Crystal	Functional	Remark	Result
c-[C(C(C)(CH2))CH(O)CHC(C)CHCH]* → c-[C(C(C)(CH2))CH(O)CC(C)CHCH]* + H* on Ru(0001)	RPBE//rev-vdW-DF2	-	activation energy from the adsorbed reactant 1.49 eV
decomposition of adsorbed BH2N(CH3)2 to adsorbed N(CH3)2 and adsorbed BH2 on the Mo(111) surface	r2SCAN+rVV10//rev-vdW-DF2	the same calculation in rev-vdW-DF2 missed its lab check	activation energy from the adsorbed reactant 0.59 eV; transition-state energy relative to the gas-phase reactant -1.63 eV